r2SCAN+D3(BJ) gives C<sub>4</sub>H<sub>8</sub>N<sub>3</sub>O<sub>4</sub>As (P1, triclinic) (under 2 GPa pressure) a volume strain ε<sub>V</sub> of -9.359 %.
r2SCAN predicts that InBi<sub>2</sub>S<sub>4</sub> (Pbam, orthorhombic) has a density of states within about 0.4 eV of the Fermi energy of 0.361 states/eV per atom.